DFT results

| Crystal | System | Theory | Remark | Molecular E_ads, negative for exothermic adsorption [eV] |
|---|---|---|---|---|
| methylated amorphous SiO2 (a model of SiOCH), with 2.8 Si-CH3 and 1.4 OH per nm² | ethanol adsorbed, 1.45 nm² cell | ωB97M-V//r²SCAN+rVV10 | not checked against measurements; one patch of a glass that a learned potential made; the slab may have a lower form | -0.77 |
| amorphous HfO2 with 6.7×10¹⁴ OH/cm² | H2O adsorbed on a full inhibitor layer of acetylacetone (enol) (bound by Hacac + OH* → C5H7O2* + H2O; 3.3 per nm²), 1.19 nm² cell | HSE06-D3(BJ)//r²SCAN+rVV10 | r2SCAN+rVV10 missed its lab check on layers' densities and losses; one patch of a glass that a learned potential made | -0.80 |